Simulation summary

amorphous In-Ga-Zn oxide (In:Ga:Zn = 2:1:2), O atom (bonded to 1 In, 1 Ga and 2 Zn; 2.79 Å from the defect) at an O vacancy holding one H (charge -1; as H on metal; the missing O was bonded to 1 In, 1 Ga and 1 Zn; nearest metals Ga at 1.9 Å, Zn at 1.9 Å, In at 2.2 Å, In at 3.5 Å and Ga at 3.5 Å)
functional: DFT-r2SCAN
remark: not checked against measurements; a learned potential made the glass; it may ionize in a larger cell; metals trap two of the electrons, and in HSE06 such forms are almost never as stable as charge +1; without the cell's charged background, about 0.2 eV higher per unit of positive charge; with the core hole its sign may differ
ΔE_B(O 1s, initial state) with respect to the pristine-film O average: 0.03 eV
initial-state O 1s core-level shift (CLS) from the same atom's binding energy in the pristine structure: -0.03 eV

amorphous InGaZnO4 of low density (4.75 g/cm³), O atom (bonded to 3 In and 1 Zn; 3.64 Å from the defect) at interstitial H (charge -1; as a hydroxyl; nearest metals Zn at 2.3 Å, In at 2.6 Å, In at 2.7 Å, In at 2.8 Å and Ga at 2.9 Å)
functional: DFT-r2SCAN
remark: not checked against measurements; a learned potential made the glass; metals trap two of the electrons, and in HSE06 such forms are almost never as stable as charge +1; includes a lasting rearrangement of the glass; without the cell's charged background, about 0.2 eV higher per unit of positive charge; with the core hole its sign may differ
ΔE_B(O 1s, initial state) with respect to the pristine-film O average: 0.47 eV
initial-state O 1s core-level shift (CLS) from the same atom's binding energy in the pristine structure: -0.10 eV

amorphous multicomponent oxide with In, Ga and Zn cations in a mole ratio of 1:1:4, O atom (bonded to 1 In and 3 Zn; 3.06 Å from the defect) at an O vacancy holding one H (charge +1; as H on metal; the missing O was bonded to 4 Zn; nearest metals Zn at 2.0 Å, Zn at 2.0 Å, Zn at 2.0 Å, Zn at 3.0 Å and Zn at 3.4 Å)
functional: DFT-r2SCAN
remark: not checked against measurements; a learned potential made the glass; without the cell's charged background, about 0.2 eV higher per unit of positive charge; with the core hole its sign may differ
ΔE_B(O 1s, initial state) with respect to the pristine-film O average: 0.45 eV
initial-state O 1s core-level shift (CLS) from the same atom's binding energy in the pristine structure: 0.37 eV

gallium zinc oxide (amorphous, 2 Ga per 1 Zn), O atom (bonded to 2 Ga and 1 Zn; 3.21 Å from the defect) at an O vacancy (charge 0; the missing O was bonded to 3 Ga; nearest metals Ga at 1.4 Å, Ga at 1.6 Å, Ga at 2.3 Å, Ga at 3.4 Å and Zn at 3.4 Å)
functional: DFT-r2SCAN
remark: not checked against measurements; a learned potential made the glass; with the core hole its sign may differ
ΔE_B(O 1s, initial state) with respect to the pristine-film O average: -0.17 eV
initial-state O 1s core-level shift (CLS) from the same atom's binding energy in the pristine structure: -0.16 eV

amorphous In-Ga-Zn oxide (In:Ga:Zn = 4:1:1), O atom (bonded to 3 In; 3.60 Å from the defect) at an O vacancy (charge +2; the missing O was bonded to 3 In and 1 Zn; nearest metals In at 2.3 Å, In at 2.4 Å, In at 2.4 Å, Zn at 2.7 Å and Ga at 3.6 Å)
functional: DFT-r2SCAN
remark: not checked against measurements; a learned potential made the glass; includes a lasting rearrangement of the glass; without the cell's charged background, about 0.2 eV higher per unit of positive charge; with the core hole its sign may differ
ΔE_B(O 1s, initial state) with respect to the pristine-film O average: 0.10 eV
initial-state O 1s core-level shift (CLS) from the same atom's binding energy in the pristine structure: 0.10 eV

amorphous In-Ga-Zn oxide (In:Ga:Zn = 1:2:1), O atom (bonded to 1 In and 2 Ga; 3.62 Å from the defect) at an O vacancy holding one H (charge -1; as H on metal; the missing O was bonded to 1 Ga and 3 Zn; nearest metals Zn at 1.7 Å, Zn at 1.8 Å, Zn at 2.3 Å, Ga at 2.8 Å and In at 3.5 Å)
functional: DFT-r2SCAN
remark: not checked against measurements; a learned potential made the glass; metals trap two of the electrons, and in HSE06 such forms are almost never as stable as charge +1; without the cell's charged background, about 0.2 eV higher per unit of positive charge; with the core hole its sign may differ
ΔE_B(O 1s, initial state) with respect to the pristine-film O average: -0.39 eV
initial-state O 1s core-level shift (CLS) from the same atom's binding energy in the pristine structure: -0.10 eV

amorphous multicomponent oxide with In, Ga and Zn cations in a mole ratio of 2:3:1, O atom (bonded to 2 In and 1 Ga; 2.90 Å from the defect) at an O vacancy (charge +2; the missing O was bonded to 1 In, 1 Ga and 1 Zn; nearest metals In at 2.8 Å, Zn at 2.9 Å, Ga at 3.1 Å, In at 3.3 Å and Ga at 3.5 Å)
functional: DFT-r2SCAN
remark: not checked against measurements; a learned potential made the glass; includes a lasting rearrangement of the glass; without the cell's charged background, about 0.2 eV higher per unit of positive charge; with the core hole its sign may differ
ΔE_B(O 1s, initial state) with respect to the pristine-film O average: -0.11 eV
initial-state O 1s core-level shift (CLS) from the same atom's binding energy in the pristine structure: 0.31 eV

amorphous multicomponent oxide with In, Ga and Zn cations in a mole ratio of 1:3:2, O atom (bonded to 1 In and 2 Ga; 2.35 Å from the defect) at interstitial H (charge +1; as a hydroxyl; nearest metals Ga at 2.3 Å, Zn at 2.7 Å, In at 2.7 Å, Ga at 2.9 Å and In at 2.9 Å)
functional: DFT-r2SCAN
remark: not checked against measurements; a learned potential made the glass; without the cell's charged background, about 0.2 eV higher per unit of positive charge; with the core hole its sign may differ
ΔE_B(O 1s, initial state) with respect to the pristine-film O average: 0.58 eV
initial-state O 1s core-level shift (CLS) from the same atom's binding energy in the pristine structure: 0.10 eV

amorphous In-Ga oxide (In:Ga = 3:1), O atom (bonded to 1 In and 2 Ga; 2.88 Å from the defect) at an O vacancy (charge +2; the missing O was bonded to 2 In and 2 Ga; nearest metals In at 2.2 Å, Ga at 2.4 Å, In at 2.5 Å, Ga at 2.6 Å and Ga at 3.4 Å)
functional: DFT-r2SCAN
remark: not checked against measurements; a learned potential made the glass; includes a lasting rearrangement of the glass; without the cell's charged background, about 0.2 eV higher per unit of positive charge; with the core hole its sign may differ
ΔE_B(O 1s, initial state) with respect to the pristine-film O average: 0.02 eV
initial-state O 1s core-level shift (CLS) from the same atom's binding energy in the pristine structure: -0.16 eV

amorphous multicomponent oxide with In, Ga and Zn cations in a mole ratio of 4:2:3, O atom (bonded to 1 In, 1 Ga and 2 Zn; 2.83 Å from the defect) at an O vacancy (charge +2; the missing O was bonded to 4 In; nearest metals In at 2.3 Å, In at 2.3 Å, In at 2.6 Å, In at 2.6 Å and In at 3.3 Å)
functional: DFT-r2SCAN
remark: not checked against measurements; a learned potential made the glass; without the cell's charged background, about 0.2 eV higher per unit of positive charge; with the core hole its sign may differ
ΔE_B(O 1s, initial state) with respect to the pristine-film O average: 0.17 eV
initial-state O 1s core-level shift (CLS) from the same atom's binding energy in the pristine structure: 0.34 eV

indium gallium oxide (amorphous, 1 In per 1 Ga), O atom (bonded to 3 In and 1 Ga; 3.72 Å from the defect) at interstitial H (charge -1; as a hydroxyl; nearest metals Ga at 2.6 Å, In at 2.6 Å, In at 2.6 Å, In at 2.7 Å and In at 3.2 Å)
functional: DFT-r2SCAN
remark: not checked against measurements; a learned potential made the glass; it may ionize in a larger cell; metals trap two of the electrons, and in HSE06 such forms are almost never as stable as charge +1; without the cell's charged background, about 0.2 eV higher per unit of positive charge; with the core hole its sign may differ
ΔE_B(O 1s, initial state) with respect to the pristine-film O average: -0.06 eV
initial-state O 1s core-level shift (CLS) from the same atom's binding energy in the pristine structure: -0.18 eV

indium zinc oxide (amorphous, 1 In per 1 Zn), O atom (bonded to 3 In and 1 Zn; 3.83 Å from the defect) (the lower in shift of 2 such) at an O vacancy (charge +2; the missing O was bonded to 4 In; nearest metals In at 1.8 Å, In at 2.3 Å, In at 2.7 Å, In at 2.7 Å and In at 3.4 Å)
functional: DFT-r2SCAN
remark: not checked against measurements; a learned potential made the glass; the structure isn't a minimum in HSE06; includes a lasting rearrangement of the glass; without the cell's charged background, about 0.2 eV higher per unit of positive charge; with the core hole its sign may differ
ΔE_B(O 1s, initial state) with respect to the pristine-film O average: -0.19 eV
initial-state O 1s core-level shift (CLS) from the same atom's binding energy in the pristine structure: -0.17 eV

amorphous multicomponent oxide with In, Ga and Zn cations in a mole ratio of 1:3:6, O atom (bonded to 4 Zn; 2.90 Å from the defect) at an O vacancy (charge 0; the missing O was bonded to 2 Ga and 1 Zn; nearest metals Ga at 1.3 Å, Ga at 1.3 Å, Zn at 3.0 Å, Zn at 3.0 Å and Zn at 3.5 Å)
functional: DFT-r2SCAN
remark: not checked against measurements; a learned potential made the glass; includes a lasting rearrangement of the glass; with the core hole its sign may differ
ΔE_B(O 1s, initial state) with respect to the pristine-film O average: -0.23 eV
initial-state O 1s core-level shift (CLS) from the same atom's binding energy in the pristine structure: -0.19 eV

amorphous multicomponent oxide with In, Ga and Zn cations in a mole ratio of 1:1:2, O atom (bonded to 1 In, 1 Ga and 1 Zn; 3.16 Å from the defect) at interstitial H (charge -1; as a hydroxyl; nearest metals In at 2.5 Å, In at 2.6 Å, In at 2.8 Å, Zn at 2.8 Å and Ga at 3.0 Å)
functional: DFT-r2SCAN
remark: not checked against measurements; a learned potential made the glass; metals trap two of the electrons, and in HSE06 such forms are almost never as stable as charge +1; includes a lasting rearrangement of the glass; without the cell's charged background, about 0.2 eV higher per unit of positive charge; with the core hole its sign may differ
ΔE_B(O 1s, initial state) with respect to the pristine-film O average: -0.13 eV
initial-state O 1s core-level shift (CLS) from the same atom's binding energy in the pristine structure: 0.07 eV

amorphous In-Ga-Zn oxide (In:Ga:Zn = 3:1:1), O atom (bonded to 2 In and 1 Ga; 2.91 Å from the defect) at an O vacancy holding two H (charge 0; as two H on metals; the missing O was bonded to 2 In and 2 Zn; nearest metals Zn at 1.9 Å, In at 2.2 Å, Zn at 2.5 Å, In at 2.5 Å and Zn at 3.0 Å)
functional: DFT-r2SCAN
remark: not checked against measurements; a learned potential made the glass; with the core hole its sign may differ
ΔE_B(O 1s, initial state) with respect to the pristine-film O average: 0.09 eV
initial-state O 1s core-level shift (CLS) from the same atom's binding energy in the pristine structure: 0.12 eV

indium zinc oxide (amorphous, 1 In per 2 Zn), O atom (bonded to 2 In and 2 Zn; 2.69 Å from the defect) at an O vacancy holding two H (charge 0; as two H on metals; the missing O was bonded to 4 In; nearest metals In at 2.3 Å, In at 2.6 Å, In at 2.6 Å, In at 2.8 Å and Zn at 3.0 Å)
functional: DFT-r2SCAN
remark: not checked against measurements; a learned potential made the glass; with the core hole its sign may differ
ΔE_B(O 1s, initial state) with respect to the pristine-film O average: -0.12 eV
initial-state O 1s core-level shift (CLS) from the same atom's binding energy in the pristine structure: 0.03 eV

a-Ga2O3, O atom (bonded to 3 Ga; 2.80 Å from the defect) at an O vacancy holding one H (charge +1; as H on metal; the missing O was bonded to 3 Ga; nearest metals Ga at 1.7 Å, Ga at 1.9 Å, Ga at 2.1 Å, Ga at 3.3 Å and Ga at 3.4 Å)
functional: DFT-r2SCAN
remark: not checked against measurements; a learned potential made the glass; without the cell's charged background, about 0.2 eV higher per unit of positive charge; with the core hole its sign may differ
ΔE_B(O 1s, initial state) with respect to the pristine-film O average: 0.50 eV
initial-state O 1s core-level shift (CLS) from the same atom's binding energy in the pristine structure: 0.42 eV

gallium zinc oxide (amorphous, 1 Ga per 2 Zn), O atom (bonded to 2 Ga and 1 Zn; to 2 Ga without the defect; 3.43 Å from the defect) at an O vacancy holding two H (charge 0; as two H on metals; the missing O was bonded to 2 Ga and 1 Zn; nearest metals Ga at 1.8 Å, Zn at 2.0 Å, Zn at 2.5 Å, Zn at 2.6 Å and Zn at 3.5 Å)
functional: DFT-r2SCAN
remark: not checked against measurements; a learned potential made the glass; includes a lasting rearrangement of the glass; with the core hole its sign may differ
ΔE_B(O 1s, initial state) with respect to the pristine-film O average: -0.44 eV
initial-state O 1s core-level shift (CLS) from the same atom's binding energy in the pristine structure: 0.44 eV

amorphous multicomponent oxide with In, Ga and Zn cations in a mole ratio of 2:2:1, O atom (bonded to 3 In and 1 Zn; 2.64 Å from the defect) at interstitial H (charge -1; as H on metal; nearest metals Zn at 1.6 Å, In at 2.1 Å, Ga at 2.7 Å, In at 2.8 Å and In at 3.3 Å)
functional: DFT-r2SCAN
remark: not checked against measurements; a learned potential made the glass; usually not the lowest form at this charge; includes a lasting rearrangement of the glass; without the cell's charged background, about 0.2 eV higher per unit of positive charge; with the core hole its sign may differ
ΔE_B(O 1s, initial state) with respect to the pristine-film O average: 0.13 eV
initial-state O 1s core-level shift (CLS) from the same atom's binding energy in the pristine structure: -0.03 eV

amorphous multicomponent oxide with In, Ga and Zn cations in a mole ratio of 2:1:1, O atom (bonded to 3 In and 1 Ga; 2.83 Å from the defect) at an O vacancy holding one H (charge -1; as H on metal; the missing O was bonded to 4 In; nearest metals In at 1.9 Å, In at 2.4 Å, In at 2.7 Å, In at 2.9 Å and In at 3.5 Å)
functional: DFT-r2SCAN
remark: not checked against measurements; a learned potential made the glass; it may ionize in a larger cell; metals trap two of the electrons, and in HSE06 such forms are almost never as stable as charge +1; without the cell's charged background, about 0.2 eV higher per unit of positive charge; with the core hole its sign may differ
ΔE_B(O 1s, initial state) with respect to the pristine-film O average: 0.39 eV
initial-state O 1s core-level shift (CLS) from the same atom's binding energy in the pristine structure: 0.16 eV

amorphous multicomponent oxide with In, Ga and Zn cations in a mole ratio of 3:1:2, O atom (bonded to 1 In and 3 Zn; to 1 Ga and 3 Zn without the defect; 2.61 Å from the defect) at an O vacancy (charge +2; the missing O was bonded to 1 In, 2 Ga and 1 Zn; nearest metals Zn at 2.0 Å, In at 2.1 Å, Ga at 2.2 Å, Ga at 2.3 Å and In at 3.7 Å)
functional: DFT-r2SCAN
remark: not checked against measurements; a learned potential made the glass; includes a lasting rearrangement of the glass; without the cell's charged background, about 0.2 eV higher per unit of positive charge; with the core hole its sign may differ
ΔE_B(O 1s, initial state) with respect to the pristine-film O average: -0.52 eV
initial-state O 1s core-level shift (CLS) from the same atom's binding energy in the pristine structure: 0.16 eV

indium zinc oxide (amorphous, 5 In per 1 Zn), O atom (bonded to 4 In; 3.03 Å from the defect) (the higher in shift of 2 such) at an O vacancy holding one H (charge +1; as H on metal; the missing O was bonded to 3 In and 1 Zn; nearest metals In at 2.0 Å, Zn at 2.5 Å, In at 2.6 Å, In at 2.8 Å and In at 3.0 Å)
functional: DFT-r2SCAN
remark: not checked against measurements; a learned potential made the glass; without the cell's charged background, about 0.2 eV higher per unit of positive charge; with the core hole its sign may differ
ΔE_B(O 1s, initial state) with respect to the pristine-film O average: 0.88 eV
initial-state O 1s core-level shift (CLS) from the same atom's binding energy in the pristine structure: 0.19 eV

amorphous multicomponent oxide with In, Ga and Zn cations in a mole ratio of 2:1:3, O atom (bonded to 1 In and 2 Zn; 2.87 Å from the defect) at an O vacancy holding two H (charge +2; as one H on metal and a hydroxyl; the missing O was bonded to 1 In and 2 Zn; nearest metals Zn at 1.9 Å, In at 2.2 Å, Zn at 2.4 Å, In at 3.1 Å and Zn at 3.6 Å)
functional: DFT-r2SCAN
remark: not checked against measurements; a learned potential made the glass; without the cell's charged background, about 0.2 eV higher per unit of positive charge; with the core hole its sign may differ
ΔE_B(O 1s, initial state) with respect to the pristine-film O average: 0.07 eV
initial-state O 1s core-level shift (CLS) from the same atom's binding energy in the pristine structure: 0.56 eV

indium gallium oxide (amorphous, 1 In per 5 Ga), O atom (neighbours Ga at 1.89 Å (which has 4 O), Ga at 1.89 Å (4 O), Ga at 1.91 Å (5 O)), defect-free, quenched sample 1
functional: DFT-r2SCAN
remark: not checked against measurements; a learned potential made the glass
ΔE_B(O 1s, initial state) with respect to the pristine-film O average: 0.21 eV

amorphous In-Zn oxide (In:Zn = 1:3), O atom (bonded to 4 Zn; 2.57 Å from the defect) at an O vacancy (charge +2; the missing O was bonded to 4 Zn; nearest metals Zn at 2.4 Å, Zn at 2.5 Å, Zn at 2.5 Å, Zn at 2.6 Å and Zn at 2.8 Å)
functional: DFT-r2SCAN
remark: not checked against measurements; a learned potential made the glass; without the cell's charged background, about 0.2 eV higher per unit of positive charge; with the core hole its sign may differ
ΔE_B(O 1s, initial state) with respect to the pristine-film O average: 0.67 eV
initial-state O 1s core-level shift (CLS) from the same atom's binding energy in the pristine structure: 0.55 eV